First-principles data

CsZn4Sb3O12 (space group R3); DFT (r2SCAN); shortest Sb–O distance 1.94 angstrom; shortest Zn–O distance 1.95 angstrom; shortest Cs–O distance 2.87 angstrom
SrY2Se4 (space group Pnma); r²SCAN+rVV10; elastic tensor component C44 36.3 GPa; elastic tensor component C55 22.0 GPa; elastic tensor component C66 27.0 GPa
Ag2NiMnO4 (space group P2/m); r²SCAN+U; band gap pressure coefficient 0.3 meV/GPa; calculated V(dE_g/dV) -0.05 eV; calculated aV (lowest direct gap) -0.07 eV; slope of ln(magnetic moment) vs. ln(volume) 0.52; bulk modulus −V(∂P/∂V) 147 GPa
Rb3NaTe2 (space group Ibam); r²SCAN+rVV10 shifted to the HSE06 gap; zero-frequency electronic refractive index 1.99; electronic part of the relative permittivity (εel) 3.94; 589 nm refractive index 2.13; long-wavelength Δn 0.025; optical birefringence at 589 nm 0.030; photon energy at which the direct absorption coefficient reaches 1 μm⁻¹ 2.76 eV